- HgMn3STe3 (C2, No. 5): MACE-MPA-0 (machine-learned potential) formation energy from the elements -0.2 eV per atom
- lead thiosilicate (Pb2SiS4) (P21/m, No. 11): HSE06 hybrid DFT formation energy from the elements -0.7 eV per atom
- ZnGaSbTe (R3m, No. 160): r2SCAN meta-GGA formation energy from the elements -0.4 eV per atom
- Be4Te3O (P-43m, No. 215): DFT (PBEsol) cell volume per atom 17 Å³/atom
- Ga3Al2N4P (Cm, No. 8), +2% biaxial strain in the (010) plane: r2SCAN meta-GGA (remark: without LO-TO splitting) highest optical phonon frequency at Γ 665 cm-1
- CoSnSi (P21/m): SevenNet-0 (machine-learned potential) cell volume per atom 16 Å³/atom
- Ti3NbPd2 (P4/mmm, No. 123): DFT (PBEsol) bulk modulus B_0 160 GPa
- Rb4AuI3 (Cmmm, No. 65), at 4 GPa: r²SCAN+D4 theoretical minimum direct band gap 3.761 eV
- LaIr2Zn2B (P4/mmm, No. 123): MACE-MPA-0 (machine-learned potential) formation energy from the elements -0.6 eV per atom
- Al4NPAs2 (Amm2, No. 38): r2SCAN meta-GGA unit cell dimension a 3.747 Å, lattice parameter b 7.518 Å, lattice parameter c 10.56 Å, ρ_calc 3.379 g cm⁻³, average distance from each atom to its closest neighbor 2.172 Å, mean nearest-neighbor distance d_NN(Al) 2.101 Å
- TiAl3 (P63/mmc): WC (remark: doubtful: it includes the strain energy of another functional's geometry) relative energy vs. the I4/mmm polymorph 79.50 meV atom⁻¹
- WPtNi (I4mm, No. 107): r²SCAN+rVV10 product of resistivity and electron mean free path in the ab plane 6.432 10⁻¹⁶ Ω m², out-of-plane (c-axis) ρλ product 9.766 10⁻¹⁶ Ω m²
- HfTi2O (Cmmm, No. 65): PET-OMAD-S (machine-learned potential) (remark: without LO-TO splitting) highest optical phonon frequency at Γ 534 cm-1
- Cs2Bi2O5 (P1, No. 1), -2.25% uniaxial strain along [100]: r2SCAN meta-GGA (remark: doubtful: this method may have relaxed the cell to another structure than the given one) theoretical minimum direct band gap 2.568 eV
- vacancy-ordered double perovskite cesium zirconium bromide (Fm-3m, No. 225): rev-vdW-DF2 (remark: doubtful) hole effective mass (harmonic mean over directions) 1.214 mₑ
- Li5TaO5 (C2/m, No. 12): CAM-B3LYP cell volume per atom 10 Å³/atom